Calculated properties

4H-silicon carbide in P6_3mc, nitrogen interstitial, 4H polytype, charge 0, Cs symmetry, local vibrational mode: the 3rd highest of 4 by r2SCAN -> proportion of the vibrational mode's kinetic energy localised on the nitrogen of the defect 0.72, fraction of the mode's kinetic energy on a Si atom 1.68 Å from the defect's N atom 0.12, fraction of the mode's kinetic energy on a Si atom 1.71 Å from the defect's N atom 0.07, fraction of the mode's kinetic energy on a C atom 1.38 Å from the defect's N atom 0.03, polar angle θ of the displacement relative to c (defect N) 35 °
diamond cubic silicon, complex of the nitrogen interstitial and a substitutional nitrogen atom, charge 0, C2 symmetry, local vibrational mode: the 3rd highest of 4, shared by the defect's N and N by r2SCAN -> mode KE fraction on one Si at 1.82 Å from defect N (lower of 2 values) 0.03, angle between ⟨111⟩ and the displacement of the other of the two N atoms in the defect 8 °
monoclinic HfO2 in P21/c, interstitial F next to interstitial H, charge +1, C1 symmetry, local vibrational mode: the 2nd highest of 3, a bend or wag of H across its bond to O by r2SCAN -> proportion of the vibrational mode's kinetic energy localised on the hydrogen of the defect 0.83, fractional contribution to the kinetic energy of the mode from one oxygen atom located 0.97 Å from the defect hydrogen 0.10
wurtzite gallium nitride in P6_3mc, complex of a native nitrogen interstitial and a substitutional iron impurity at the gallium site, charge -1, Cs symmetry, local vibrational mode: the 2nd highest of 3 by r2SCAN (remark: may lie within the host's longitudinal optical band) -> normalised kinetic energy distribution (KED) weight in the mode for a neighbouring N atom 1.40 Å away from the defect's N 0.29, proportion of the vibrational mode's kinetic energy localised on the nitrogen of the defect 0.28, mode kinetic energy fraction on the larger contributor of 2 nearby N atoms 0.14, squared amplitude of the normalized mass-weighted eigenvector on a nearby N atom (smaller value of 2 such atoms) 0.09, polar angle θ of the displacement relative to c (defect N) 75 °
β-silicon nitride, complex of a silicon antisite on the nitrogen site and a substitutional hafnium impurity at the silicon site, charge +3, Cs symmetry, local vibrational mode: the 2nd highest of 3 found about its light atoms, mostly of atoms other than the defect's Si, in a phonon gap by r2SCAN (remark: further local modes may be missing; may lie within the host's longitudinal optical band) -> fractional contribution to the mode's kinetic energy from the larger contributor of 2 nitrogen atoms 1.75 Å from the defect's silicon 0.16, normalized kinetic energy distribution (KED) weight of the N atom contributing most to the mode out of 3 nearby 0.16, mode kinetic energy fraction on the 2nd-largest contributor of 3 nearby N atoms 0.16, fractional contribution to the mode's kinetic energy from the smaller contributor of 2 nitrogen atoms 1.75 Å from the defect's silicon 0.12, fractional contribution of a nearby nitrogen atom to the kinetic energy of the mode (3rd highest of 3 such contributions) 0.08